GGA-PBEsol gives a (10-10) slab of Ba1 Pd2 Sb2 Zr1 [#164] (11.8 Å thick film) a density of states within about 0.2 eV of the Fermi energy of 0.545 states/eV per atom.